DFT results

r²SCAN+rVV10 predicts that a neutral Te atom on Si's site in clean 2×1 Si(001) with all top-layer sites occupied by germanium (A = 2.36 nm² per surface cell) (remark: includes a rearrangement of the surface) has a mean tellurium–host bond length in the third atomic layer under a dimer row of 2.60 angstrom and a mean Te–host bond length at a layer-4 site under a dimer row of 2.73 angstrom.